Simulation summary

Compound	Space group	System	Method	Remark	Result
Ge(100)(2×1) with two I atoms per dimer (one on each Ge)	-	etch step (*Ge)2(*GeI)GeI + H2O(g) → (*Ge)2(*GeI)Ge(OH) + HI(g) (H2O replacing I), in-plane cell area of 1.28 nm²	transition-state theory on RPBE//r2SCAN+rVV10	r2SCAN+rVV10 missed its lab check on barriers	log base 10 of the number of barrier crossings per second per open site from the gas at 25 °C and 1 Torr -20.0; log base 10 of the number of barrier crossings per second per open site from the gas at 250 °C and 1 Torr -10.8; log base 10 of the number of barrier crossings per second per open site from the gas at 600 °C and 1 Torr -5.8
C on O's site in a stack of amorphous HfO2 between Ru(0001) electrodes	-	9.2 Å from the electrode's outer plane at interface 1, in the amorphous HfO2, at a site bonded to 3 Hf, 10.5×10¹³ per cm²	hybrid DFT (HSE06)	one site in one model; includes a wider rearrangement of the stack; a lone defect's would differ; includes a false magnetism of the electrode; far spins add noise; not checked against measurements	ΔE_f at the electrode Fermi energy (reference states: graphite, O₂ molecule) 6.37 eV
a bilayer of H-MoSeTe (Te-Mo-Se from the bottom) on H-MoSeTe (Se-Mo-Te from the bottom) sliding from AbA BaB to AbA CbC stacking	-	sites lettered from the bottom, anions in capitals	DFT-LDA	not checked against measurements	lattice const. (fixed to the 1L value) 3.355 angstrom; activation energy for sliding away from AbA BaB stacking 65.50 meV per unit cell; energy barrier per unit area for sliding out of AbA BaB stacking 6.719 meV Å⁻²; sliding barrier ΔE from the AbA CbC state 0.27 meV per unit cell; interlayer τ_max (sliding from AbA BaB) 1203 MPa
3C-silicon carbide	F4̄3m	Mg substitutional on Si, 3C polytype, charge +1, spin 3/2, about Td symmetry, nucleus: Si with 4 C at 1.88 to 1.89 Å, 3.42 Å from the atom with the most spin, mean of 12 alike	r2SCAN on HSE06 geometries	the isotropic part lacks core polarization	²⁹Si Fermi contact term 1.73 MHz; anisotropic part b of the silicon-29 hyperfine interaction (where A∥ = a + 2b) -0.11 MHz
β-Ga2O3	C2/m	Be on Ga's site next to Si on Ga's site, charge 0, at a 4-fold site of Ga, C1 symmetry, local vibrational mode: the highest of 4, mainly a stretch of O-Si	PBEsol at r2SCAN's lattice	its lab check passed, but had no case like this	harmonic vibrational frequency 882 cm^-1
amorphous Ga-Zn oxide (Ga:Zn = 2:1)	-	O atom (bonded to 2 Ga and 1 Zn at 1.84 to 2.02 Å), defect-free, quenched sample 7	HSE06 on r2SCAN geometries	such values missed their lab check; a learned potential made the glass	¹⁷O NMR quadrupolar coupling parameter C_Q 6.44 MHz
ordered Hf₀.₅Zr₀.₅O₂	P2₁	Li substitutional on Zr, alloy with ordered site occupancies	DD-RSH-CAM	-	(+1/+2) level relative to the valence band maximum 1.67 eV; (+1/+2) level's depth below the conduction band minimum 5.05 eV; (-1/+1) level relative to the valence band maximum 2.03 eV; (-1/+1) level's depth below the conduction band minimum 4.69 eV; (-3/-1) level relative to the valence band maximum 2.41 eV; (-3/-1) level's depth below the conduction band minimum 4.32 eV
La₂O₃ (amorphous)	-	reaction La-O + HBr → La-Br + H-O of one molecule with one La-O bond, lowest obtained in a survey of bonds of the same type	PBE0-D3(BJ) on r2SCAN+rVV10 geometries	the same calculation in r2SCAN+rVV10 missed its lab check on reaction energies; a learned potential made the glass; the search is unsure in glasses with a metal; the attacked bond doesn't fully break	reaction energy ΔE referenced to the isolated molecule and the bare glass, negative if favorable -3.05 eV
amorphous SiO2 with 4.1 OH per nm²	-	loss peak (mostly the O-H stretch of OH bonded to Si; the lower in wavenumber of 2 such) in the infrared difference spectrum (after less before, reacting groups only, field normal to the surface, 20 cm-1 line width) of the step O-H* + Si(nPr)(OMe)3 → O-Si(OMe)3* + C3H8, 1.5 nm² cell	r2SCAN+rVV10	not checked against measurements; one small patch, and a learned potential made the glass; the product may have lower forms	loss of infrared intensity per cell, expressed as that of a single line of equal height 5.0 km/mol
polar Pca2_1 Hf₀.₅Zr₀.₅O₂(001) slab between the (110) faces of two molybdenum electrodes shorted together	-	8 cation planes thick, ordered alloy, bcc Mo strained to fit the film, abrupt single-domain model, polarization counted from cubic fluorite, with Pt in place of the metal of the electrode's first plane at its top interface, at the top electrode	PBEsol on r2SCAN+rVV10 geometries	the same calculation in r2SCAN+rVV10 missed its lab check; an electrode reconstructed; includes any change in the interface's bonding	change in electron Schottky barrier height on polarization reversal (P away from minus toward the electrode) -0.93 eV
Al(C2H5)(dmap) adsorbed on Al/Cu-terminated θ-CuAl2(101)	-	dmap: 1-dimethylamino-2-propoxide	r2SCAN+rVV10//rev-vdW-DF2	the same calculation in rev-vdW-DF2 missed its lab check	formation energy relative to Al(s), CH₄(g), H₂O(g), NH₃(g) and H₂(g) 3.16 eV
pristine Ir(111)	-	ordered monolayer of the amine C10H6F17N (R-NH2 → RNH2*, R = 1H,1H,2H,2H-perfluorodecyl), areal density 2.62 nm⁻², 1-molecule supercell	rev-vdW-DF2	not checked against measurements; a thicker slab probably binds a little more strongly	ΔE_rxn per molecule (vs uncoated surface + gas, negative if favourable) -2.02 eV; reaction energy per unit area relative to the uncoated surface and gas-phase molecules (negative = favorable) -5.3 eV/nm²
gallium(III) arsenide	-	interstitial H complexed with an O substitutional on As, N↑ − N↓ equivalent to 0 μB at q = +2 and 1 μB at q = +1	HISS	one charge is never the lowest (negative U); such values missed their lab check	photon energy of vertical emission on electron capture at charge +2, if radiative 0.41 eV; vertical defect-to-conduction-band transition energy, initial charge +1 1.59 eV; classical (Franck-Condon) emission energy for radiative hole capture at charge +1 0.13 eV; vertical hole photoionization energy of the defect in charge state +2 1.31 eV
rock-salt ZnO with 1 Be for Zn in 16 formula units	-	stress-free, space group R3m, pseudocubic axes a ≤ b ≤ c	DFT (PBEsol)	the same calculation in r2SCAN+rVV10 missed its lab check; the gap is narrow, which makes responses unsure	ratio of the soft-mode dielectric strength to the ionic permittivity along a 0.13; fraction of the b-axis ionic permittivity due to the soft mode 0.13; soft-mode fraction of the ionic dielectric tensor component ε_ion,cc 0.13
C diffusion along the coincidence interface of Ir(111) with Ta-terminated WC-type TaN(0001)	-	matched at 16:13 surface cells, rotated by 13.9°, TaN strained by 2.7% and 2.7%	DFT (r2SCAN)	this method missed its lab check; an idealized interface	segregation energy relative to the most stable site in bulk Ir (negative = favourable) -2.22 eV
initially clean Al(110) with 4.4 Br atoms added per nm²	-	recoil ejection of AlBr from the surface, T = 0 K, supercell area 0.90 nm², outward normal recoil of the whole AlBr species, with its Al atom 2.31 Å deeper than the topmost atom and 7 Al–Al bonds to the surface	r2SCAN+rVV10 on r2SCAN geometries	the same calculation in r2SCAN missed its lab check on differences between elements' cohesive energies	frozen-geometry removal energy E_rem of neutral AlBr 2.81 eV
reconstructed, unterminated monoclinic HfO₂ (001)	-	one impact of a neutral 25 eV Ar atom, perpendicular incidence, path 1.65 Å from one O lying 0.1 Å below the top and 1.17 Å from a second O lying 1.7 Å below the top, slab temperature 0 K, at the time of largest force on the projectile	r2SCAN+rVV10 on r2SCAN geometries	not checked against measurements; one trajectory, not a mean	potential energy referenced to the undisturbed surface and a distant projectile 7.47 eV
AlN(101̄0) (clean surface)	-	Si atom (in C6H16NSi; bonded to 2 H and N, and to N of the surface) of reacted SiH3(NiPr2) (split into C6H16NSi (on Al and N) and H (on Al)), adsorbed at a surface density of 1.08 × 10¹⁴ per cm²	r2SCAN on r2SCAN+rVV10 geometries	other products may be lower	Bader effective charge of silicon in the ground state 2.81 e; QTAIM charge of Si in the presence of the core hole, including the hole's charge 2.28 e; extra electrons in the adsorbate's Bader volumes with the core hole relative to the ground state (overestimate of charge transfer) 0.44
Al at the Rh(111)/TiN(001) coincidence interface	-	one solute atom per 1.00 nm², with TiN strained 2.4% and -0.8% to fit a 16:11 surface-cell match at 4.3° rotation	DFT (r2SCAN)	not checked against measurements; an idealized interface, with no sites tried inside the TiN; the host has moments that may be an artifact	E_seg,FS (solute, bulk Rh substitutional site to Rh fracture surface, negative if bound) -0.27 eV
reactant-side complex (gas-phase ligand exchange, WH₂Br₃ + AlH₃ → WH₃Br₂ + AlH₂Br)	-	doublet state	PW6B95-D3(BJ)//ωB97X-D3(BJ)	not checked against measurements; strong spin-orbit coupling is left out	enthalpy at 298 K with respect to the infinitely separated reactants -127.9 kJ/mol
substitutional Mn on the Al site at the Σ5(210)[001] symmetric tilt grain boundary of CsCl-type NiAl	-	2.73 at/nm² of solute	PBEsol + Landauer transport	the same calculation in r2SCAN missed its lab check on pure metals' clean boundaries; what a magnetic solute adds depends strongly on the functional; may not be converged	spin-up specific resistance 1.87 fΩ m²; specific resistance of the spin-down channel 1.82 fΩ m²
reaction Si₃H₈* → SiH₃SiH₂* + SiH₃* on Si-terminated tetragonal MoSi₂(112) precovered with 4.0 N(CH₃)₂ per nm²	-	A = 1.24 nm²	harmonic transition-state theory on optB88-vdW//rev-vdW-DF2	the same calculation in rev-vdW-DF2 missed its lab check on clean surfaces' barriers; an adsorbed state may be short-lived; only an estimate, as no saddle converged	log10 of the reverse rate constant in s⁻¹ at 300 °C, per site at unit coverages -4.6
polar o-ZrO₂ with 6.25% of the cations replaced by Ce	-	film orientation (111), biaxial strain +1%, one Zr₃₀Ce₂O₆₄ SQS, switching path: uniform, via tetragonal	r2SCAN+rVV10	not checked against measurements	energy barrier for polarization reversal 28.5 meV per formula unit; energy difference between the reversed and initial states at fixed dopant positions 0.2 meV per formula unit; c-axis spontaneous polarization, half the polarization change on switching 48.3 μC/cm²; spontaneous polarization in the film thickness direction 27.8 μC/cm²
Si(100)-(2×1) with the dangling bond of every dimer atom saturated by one F	-	surface F atom (bonded to Si, and to Al of the adsorbate; 0.1 Å above the adsorbate-free surface's top heavy atom) beside reacted AlEt3 (split into C4H10AlF (with F from the slab, on F) and C2H5 (on Si)), adsorbed at a surface density of 0.85 × 10¹⁴ per cm²	PBEsol ΔSCF on r2SCAN+rVV10 geometries	its lab check passed, but had no case like this; other products may be lower	F 1s BE (vs. E_vac of the adsorbate-free surface, one-point calibration to experiment) 692.73 eV